ordered Ge0.25Si0.75O2 (C2) | MACE-MPA-0+D3(BJ) (machine-learned potential) | mean atomic volume: 14.3 Å^3/atom